DFT results

S_O in rutile SnO₂ (charge 0, atom: Sn with 5 O at 1.94 to 2.12 Å and 1 S at 2.31 Å, 2.3 Å from the defect) was studied in r²SCAN ΔSCF (remark: such values missed their lab check, which had only other elements), where its Sn 3d binding energy shift with respect to the pristine bulk equals -0.06 eV, its Sn 3d BE shift due to initial-state effects, relative to the perfect lattice equals 0.11 eV and its final-state term of the Sn 3d CLS (referenced to the defect-free bulk) equals -0.17 eV.